With DFT-PBEsol, we obtain for the band of the skeletal bend at O bonded to C and Ru (mixed with the skeletal bend at Ru bonded to four O; one mode per cell) at the reacting site after the step O-Ru(C5H5)* + HCOOH → O-Ru(O2CH)* + CpH (earlier: RuCp2 binds at O-H and loses Cp as CpH) on α-cristobalite SiO2(101) surface with 4.9 single silanol groups per nm² (A_cell = 1.6 nm²) (remark: such values missed their lab check in r2SCAN+rVV10; the product may have lower forms) a harmonic wavenumber of 773 cm-1.
With rev-vdW-DF2, we obtain for the band of the C-H stretch of CH bonded to two C and Ru (the higher in wavenumber of 2 such; 2 modes per cell) at the reacting site after the step Ru(chd)(CO)3 → Ru(chd)(CO)2* + CO (chd = 1,3-cyclohexadiene) on NH2/NH-terminated β-Si3N4(0001) (6.0 NH2 nm⁻², 6.0 NH nm⁻²) (A_cell = 1.5 nm²) (remark: such values missed their lab check in r2SCAN+rVV10; the product may have lower forms) a harmonic wavenumber (intensity-weighted mean) of 3087 cm-1.
With DFT-PBEsol, we obtain for the band of the antisymmetric Si-C stretch of CH3 bonded to Si (one mode per cell) at the reacting site after the step O-H* + O-SiMe2(NMe2)* → (O)2SiMe2* + HNMe2 (earlier: SiMe2(NMe2)2 binds at O-H and loses NMe2 as HNMe2) on hydroxyl-terminated α-Al2O3(0001) (15.3 μ-OH/nm²) (A_cell = 1.4 nm²) (remark: such values missed their lab check in r2SCAN+rVV10; the product may have lower forms) a harmonic wavenumber of 665 cm-1.
Calculations on the band of the bend of OH bonded to two Hf (mixed with the Hf-O stretch of OH bonded to two Hf; the 5th highest in wavenumber of 5 such; 5 modes per cell) at the reacting site after the step O-H* + O-HfCl3* → (O)2HfCl2* + HCl (earlier: HfCl4 binds at O-H and loses Cl as HCl) on amorphous HfO2 surface carrying 6.7 × 10¹⁴ OH/cm² (A_cell = 1.2 nm²) with r²SCAN+rVV10 (remark: such values missed their lab check in r2SCAN+rVV10; one small patch, and a learned potential made the glass; the product may have lower forms) yield a harmonic wavenumber (intensity-weighted mean) of 587 cm-1 and a harmonic wavenumber with D in place of H of 467 cm-1.
With rev-vdW-DF2, we obtain for the band of the symmetric Si-C stretch of CH3 bonded to Si (one mode per cell) at the reacting site after the step SiMe3(NMe2) → SiMe3* + NMe2* on bare GaN(10-10) surface (A_cell = 1.0 nm²) (remark: the product may have lower forms) a harmonic wavenumber of 601 cm-1.
With DFT-PBEsol, we obtain for the band of the O-H stretch of OH bonded to Si (one mode per cell) at the reacting site after the step H2O(g) → OH* + H* (at the two atoms of one dimer (bare Si and bare Ge)) on clean Si(001)-(2×1) surface (A_cell = 2.4 nm²) (remark: the product may have lower forms) a harmonic wavenumber of 3683 cm-1.
With DFT-PBEsol, we obtain for the band of the bend of SiH bonded to four Mo (the lower in wavenumber of 2 such; one mode per cell) at the reacting site before the step SiH2* → SiH* + H* (earlier: SiH4 dissociates at its bond to H, then the fragment gives H to the face) on clean Mo(110) (A_cell = 1.1 nm²) (remark: such values missed their lab check in r2SCAN+rVV10) a harmonic wavenumber of 444 cm-1.